When a Zn atom (bonded to 4 O; to 5 O without the defect; 3.47 Å from the defect) at an O vacancy (charge +2; the missing O was bonded to 2 Ga and 2 Zn; nearest metals Zn at 1.8 Å, Zn at 2.5 Å, Ga at 2.5 Å, Ga at 2.6 Å and Zn at 3.5 Å) in underdense amorphous InGaZnO₄ of density 5.24 g/cm³ is calculated with r2SCAN meta-GGA (remark: such values missed their lab check; a learned potential made the glass; includes a lasting rearrangement of the glass), the electric quadrupole interaction constant C_Q(⁶⁷Zn) is 10.6 MHz and the asymmetry parameter η of the electric field gradient tensor is 0.16.

We ran LAK on r2SCAN geometries on a Zn atom (bonded to 4 O and 1 H; to 5 O without the defect; 2.21 Å from the defect) at an O vacancy holding two H (charge 0; as two H on metals; the missing O was bonded to 2 Ga and 1 Zn; nearest metals Zn at 1.9 Å, Ga at 1.9 Å, Ga at 2.1 Å, Ga at 3.0 Å and Ga at 3.1 Å) in amorphous indium gallium zinc oxide with an atomic ratio of In:Ga:Zn = 1:1:4 (remark: such values missed their lab check; a learned potential made the glass; includes a lasting rearrangement of the glass) and found that its electric quadrupole interaction constant C_Q(⁶⁷Zn) is 20.1 MHz.

We ran r2SCAN meta-GGA on a Zn atom (neighbours O at 2.00, 2.03 and 2.03 Å; H at 1.60 Å; nearest metal Zn at 2.79 Å; 1.6 Å from the defect) at interstitial H (charge -1; as H on metal; nearest metals Zn at 1.6 Å, Zn at 1.8 Å, Zn at 2.8 Å, Zn at 3.2 Å and Ga at 3.3 Å) in amorphous Ga-Zn-O with Ga:Zn = 1:2 (remark: such values missed their lab check; a learned potential made the glass; usually not the lowest form at this charge; includes a lasting rearrangement of the glass) and found that its electric quadrupole interaction constant C_Q(⁶⁷Zn) is 25.6 MHz and its asymmetry parameter η of the electric field gradient tensor is 0.67.

We ran LAK on r2SCAN geometries on a Zn atom (bonded to 4 O; 3.62 Å from the defect) at interstitial H (charge -1; as H on metal; nearest metals In at 1.8 Å, In at 2.0 Å, In at 2.9 Å, In at 2.9 Å and In at 3.0 Å) in amorphous In-Zn oxide (In:Zn = 1:1) (remark: such values missed their lab check; a learned potential made the glass; usually not the lowest form at this charge) and found that its electric quadrupole interaction constant C_Q(⁶⁷Zn) is 22.2 MHz.

We ran r2SCAN with semicore states on a Zn atom (bonded to 4 O at 1.89 to 1.99 Å) (the lower in coupling of 2 such) in amorphous indium gallium zinc oxide with an atomic ratio of In:Ga:Zn = 5:1:6 (pristine, quenched model 3) (remark: such values missed their lab check; a learned potential made the glass) and found that its electric quadrupole interaction constant C_Q(⁶⁷Zn) is -18.1 MHz.

When a Zn atom (bonded to 4 O; to 5 O without the defect; 3.63 Å from the defect) at an O vacancy holding two H (charge +2; as one H on metal and a hydroxyl; the missing O was bonded to 1 In, 2 Ga and 1 Zn; nearest metals Ga at 1.7 Å, Ga at 2.2 Å, In at 2.4 Å, Zn at 2.5 Å and Zn at 3.6 Å) in amorphous indium gallium zinc oxide with an atomic ratio of In:Ga:Zn = 1:2:1 is calculated with LAK on r2SCAN geometries (remark: such values missed their lab check; a learned potential made the glass; the sign means little, as η is near 1), the electric quadrupole interaction constant C_Q(⁶⁷Zn) is 31.9 MHz.

When a Zn atom (bonded to 5 O; 3.78 Å from the defect) at an O vacancy holding two H (charge +2; as one H on metal and a hydroxyl; the missing O was bonded to 1 In, 1 Ga and 2 Zn; nearest metals Ga at 1.9 Å, Zn at 2.0 Å, Zn at 2.2 Å, In at 3.1 Å and Ga at 3.5 Å) in amorphous In-Ga-Zn oxide (In:Ga:Zn = 1:3:6) is calculated with LAK on r2SCAN geometries (remark: such values missed their lab check; a learned potential made the glass), the electric quadrupole interaction constant C_Q(⁶⁷Zn) is 9.4 MHz.

When a Zn atom (bonded to 4 O; 2.73 Å from the defect) at an O vacancy holding one H (charge +1; as H on metal; the missing O was bonded to 2 In and 2 Zn; nearest metals In at 2.1 Å, Zn at 2.2 Å, In at 2.5 Å, Zn at 2.7 Å and Zn at 2.7 Å) in amorphous In-Zn-O with In:Zn = 1:3 is calculated with HSE06 on r2SCAN geometries (remark: such values missed their lab check; a learned potential made the glass), the electric quadrupole interaction constant C_Q(⁶⁷Zn) is 18.2 MHz.

When a Zn atom (bonded to 3 O and 1 H; to 4 O without the defect; 1.71 Å from the defect) at an O vacancy holding two H (charge 0; as two H on metals; the missing O was bonded to 2 Ga and 1 Zn; nearest metals Ga at 1.9 Å, Ga at 2.0 Å, Zn at 2.2 Å, Ga at 3.1 Å and Ga at 3.2 Å) in amorphous In-Ga-Zn oxide (In:Ga:Zn = 1:3:2) is calculated with LAK on r2SCAN geometries (remark: such values missed their lab check; a learned potential made the glass), the electric quadrupole interaction constant C_Q(⁶⁷Zn) is 19.8 MHz.

We ran HSE06 on r2SCAN geometries on a Zn atom (with a share of the trapped electrons; neighbours O at 1.91, 1.98 and 2.08 Å; nearest metal Zn at 2.61 Å; 4.59 Å from the defect) at interstitial H (charge -1; as a hydroxyl; nearest metals In at 2.5 Å, In at 2.6 Å, Zn at 2.6 Å, Zn at 2.8 Å and In at 2.9 Å) in amorphous In-Ga-Zn oxide (In:Ga:Zn = 1:1:2) (remark: such values missed their lab check; a learned potential made the glass; metals trap two of the electrons, and in HSE06 such forms are almost never as stable as charge +1) and found that its electric quadrupole interaction constant C_Q(⁶⁷Zn) is 21.5 MHz and its asymmetry parameter η of the electric field gradient tensor is 0.33.

When a Zn atom (bonded to 4 O; 2.33 Å from the defect) at interstitial H (charge -1; as H on metal; nearest metals Zn at 1.6 Å, In at 2.0 Å, Zn at 2.3 Å, Zn at 2.8 Å and In at 3.3 Å) in amorphous In-Zn oxide (In:Zn = 1:2) is calculated with LAK on r2SCAN geometries (remark: such values missed their lab check; a learned potential made the glass; usually not the lowest form at this charge), the electric quadrupole interaction constant C_Q(⁶⁷Zn) is -16.2 MHz.

When a Zn atom (bonded to 4 O; 3.83 Å from the defect) at an O vacancy (charge +2; the missing O was bonded to 4 Zn; nearest metals Zn at 1.9 Å, Zn at 2.0 Å, Zn at 2.1 Å, Zn at 2.5 Å and Zn at 2.9 Å) in amorphous In-Zn-O with In:Zn = 1:5 is calculated with LAK on r2SCAN geometries (remark: such values missed their lab check; a learned potential made the glass), the electric quadrupole interaction constant C_Q(⁶⁷Zn) is -17.7 MHz.